{"compound": "Fe-Pt-Pd compound Fe2Pt3Pd3", "space_group": "P4mm, No. 99", "system": "+2.4% (001) biaxial strain, out-of-plane dimension fixed", "method": "DFT-PBEsol", "density of electronic states g(E) within roughly 0.2 eV on either side of the Fermi level [states/eV per atom]": 1.068, "spin polarization near the Fermi level [%]": -40.36, "maximum local spin moment [μB]": 3.275, "mean in-plane stress σ∥ (positive = tensile) [GPa]": 10.33}